| Compound | Case | Functional | Result |
|---|---|---|---|
| cubic yttrium oxide | Si on the Y site neighboring F on the O site, C1-symmetric defect with net charge 0 | HSE06 at r2SCAN's lattice | average distance between the defect Si atom and 3 neighboring O atoms 1.699 Å; average distance between the defect F atom and 2 neighboring Y atoms 2.265 Å |
| theta-alumina | Si on the Al site neighboring Hf on the Al site, defect charge -2, Cs point symmetry | RPBE at r2SCAN's lattice | average distance between the defect Si atom and 3 neighboring O atoms 1.740 Å |